Calculated properties

When a (001) slab of KO$_6$ScTi$_2$ (C2/c, no. 15) (d$_{slab}$ = 8.8 Å) is calculated with HISS, the ionization energy is 7.44 eV.